DFT results

Cu adatom on Cu(100), ε_biax = +3% was studied in r²SCAN+rVV10, where its distance to the nearest Cu atom (at its lowest site) equals 2.37 Å, its height above the clean surface's outermost atom (at its lowest site) equals 1.45 Å, its Bader charge (at its lowest site) equals -0.04 e and its magnitude of its Hirshfeld spin moment (at its lowest site) equals 0.00 μB.